First-principles data

1. BaLaCuS3 (P2_1/m, monoclinic): AM05 hole eff. mass (directional harmonic avg.) 1.579 m₀
2. alpha-ZrI2 (P21/m), sheet, 4 layers: rVV10 (remark: doubtful: the gap is so narrow that the bands may be inverted) hole eff. mass (directional harmonic avg.) 0.795 m₀
3. AgAl3As2Te2 (P-4m2): r2SCAN hole eff. mass (directional harmonic avg.) 0.694 m₀
4. Lu5SbTeO12 (P1, triclinic): r²SCAN+D3(BJ) hole eff. mass (directional harmonic avg.) 2.400 m₀, mixing energy relative to Sb6TeO12 and Lu6TeO12 in the R-3 structure 23.33 meV/atom
5. Cs3F2Cl (P-3m1, trigonal): r²SCAN+rVV10 (remark: doubtful) hole eff. mass (directional harmonic avg.) 3.993 m₀
6. Cs2CdF4 (I4/mmm, tetragonal): HSE06 (remark: doubtful) hole eff. mass (directional harmonic avg.) 1.566 m₀
7. BeZnGe2As4 (I-4, tetragonal): HSE06 hole eff. mass (directional harmonic avg.) 0.172 m₀
8. Hf2Pt2InSb (I-42d, tetragonal): PBEsol hole eff. mass (directional harmonic avg.) 0.418 m₀, polycrystalline shear modulus in the Voigt-Reuss-Hill approximation 66.17 GPa, Hill-averaged Young's modulus 173.0 GPa, elastic constant C11 223.8 GPa, elastic constant C12 112.8 GPa
9. HfPtS3Se (Pm, monoclinic), ultrathin sheet, 2 layers: GLLB-SC hole eff. mass (directional harmonic avg.) 0.677 m₀
10. Sc2In2GaN5 (Immm, orthorhombic): r²SCAN+rVV10 (remark: doubtful) hole eff. mass (directional harmonic avg.) 0.494 m₀
11. rock-salt magnesium selenide (Fm-3m, cubic): r2SCAN hole eff. mass (directional harmonic avg.) 0.402 m₀, polycrystalline shear modulus in the Voigt-Reuss-Hill approximation 46.58 GPa, Hill-averaged Young's modulus 113.2 GPa, elastic constant C11 124.8 GPa, elastic constant C12 37.02 GPa, elastic constant C44 48.46 GPa
12. Cd4HgTe5 (I-4m2, tetragonal): PBEsol hole eff. mass (directional harmonic avg.) 0.081 m₀, polycrystalline shear modulus in the Voigt-Reuss-Hill approximation 14.16 GPa, Hill-averaged Young's modulus 38.13 GPa, elastic constant C11 64.57 GPa, elastic constant C12 24.32 GPa
13. Ca4SO3Cl4 (C2, monoclinic): rev-vdW-DF2 (remark: doubtful) hole eff. mass (directional harmonic avg.) 2.720 m₀
14. In2Ga2AlN5 (C2): MS1 hole eff. mass (directional harmonic avg.) 0.337 m₀
15. Ra2PbTeO6 (Fm-3m): MS-B86bl hole eff. mass (directional harmonic avg.) 0.615 m₀
16. Ca2MgMoO6 (Fm-3m): r2SCAN (remark: doubtful) hole eff. mass (directional harmonic avg.) 1.301 m₀
17. CuCNSe (R3m): PBEsol hole eff. mass (directional harmonic avg.) 0.466 m₀
18. SnP2O6F2 (P-3, trigonal): HLE17 (remark: doubtful) hole eff. mass (directional harmonic avg.) 4.491 m₀
19. HfZrPt2GaBi (I-4, tetragonal): PBEsol hole eff. mass (directional harmonic avg.) 0.429 m₀, mixing energy relative to Zr2Pt2GaBi and Hf2Pt2GaBi in the I-42d structure -0.454 meV/atom
20. BaPbSr2Hf2S8 (Amm2, orthorhombic): r²SCAN+SOC (remark: doubtful) hole eff. mass (directional harmonic avg.) 0.971 m₀
21. Cs2ThIBr5 (I4mm): PBEsol hole eff. mass (directional harmonic avg.) 1.036 m₀, mixing energy relative to Cs2ThI6 and Cs2ThBr6 in the Fm-3m structure 2.954 meV/atom
22. CsRbCa2H6 (Fm-3m): PBEsol hole eff. mass (directional harmonic avg.) 0.952 m₀, polycrystalline shear modulus in the Voigt-Reuss-Hill approximation 20.43 GPa, Hill-averaged Young's modulus 48.39 GPa, maximum zone-centre phonon frequency ω_max of the modelled cell 1281 cm^-1, mixing energy relative to RbCaH3 and CsCaH3 in the Pm-3m structure 0.560 meV/atom, Poisson's ratio νH in the Hill approximation 0.184
23. MgCd3Se4 (P-43m, cubic): r2SCAN hole eff. mass (directional harmonic avg.) 0.332 m₀, mixing energy relative to CdSe and MgSe in the F-43m structure 1.774 meV/atom
24. Rb2CaZn2S4 (C2/m): LDA (remark: doubtful) hole eff. mass (directional harmonic avg.) 0.852 m₀